DFT results

Ag2MgSSe3Si in Cm by r2SCAN -> electron effective mass along b 0.19 m0, effective electron mass at 5° to the a direction 0.20 m0, me* at 5° from the ab-plane normal 0.22 m0
Sr2CoMoO6 in P-1 by r2SCAN+U -> effective electron mass at 12° to the a direction 1.9 m0, me* at 20° from the ab-plane normal 3.4 m0, electron effective mass me* (18° off the b-axis) 5.3 m0